Calculations on a Zn atom (neighbours O at 1.92, 2.04 and 2.05 Å; H at 1.61 Å; nearest metal Ga at 3.00 Å; 1.61 Å from the defect) at interstitial H (charge -1; as H on metal; nearest metals Zn at 1.6 Å, In at 2.2 Å, Ga at 2.2 Å, Ga at 3.3 Å and Zn at 3.6 Å) in amorphous InGaZnO_x (In/Ga/Zn molar ratio 1/2/1) with LAK on r²SCAN geometries (remark: such values missed their lab check; a learned potential made the glass; usually not the lowest form at this charge; includes a lasting rearrangement of the glass) yield a ⁶⁷Zn quadrupolar coupling constant C_Q of -27.1 MHz and a η (EFG) of 0.39.
Calculations on a Zn atom (bonded to 4 O and 1 H; to 5 O without the defect; 2.07 Å from the defect) at an O vacancy holding one H (charge +1; as H on metal; the missing O was bonded to 1 In, 1 Ga and 1 Zn; nearest metals Ga at 1.7 Å, Zn at 2.1 Å, In at 2.1 Å, In at 3.6 Å and In at 3.8 Å) in amorphous In-Ga-Zn oxide (In:Ga:Zn = 2:1:1) with HSE06 on r²SCAN geometries (remark: such values missed their lab check; a learned potential made the glass) yield a ⁶⁷Zn quadrupolar coupling constant C_Q of -16.8 MHz.
Calculations on a Zn atom (bonded to 4 O; 3.28 Å from the defect) at interstitial H (charge -1; as H on metal; nearest metals In at 1.8 Å, Ga at 1.9 Å, Zn at 3.3 Å, In at 3.4 Å and In at 3.4 Å) in amorphous In-Ga-Zn oxide (In:Ga:Zn = 2:2:1) with LAK on r²SCAN geometries (remark: such values missed their lab check; a learned potential made the glass; usually not the lowest form at this charge; includes a lasting rearrangement of the glass; the sign means little, as η is near 1) yield a ⁶⁷Zn quadrupolar coupling constant C_Q of 21.8 MHz.
With r²SCAN with semicore states, we obtain for a Zn atom (bonded to 4 O at 1.93 to 2.00 Å) in a-InGaZnO₄ (low density, 4.75 g/cc) (defect-free, quenched sample 1) (remark: such values missed their lab check; a learned potential made the glass) a ⁶⁷Zn quadrupolar coupling constant C_Q of 36.2 MHz.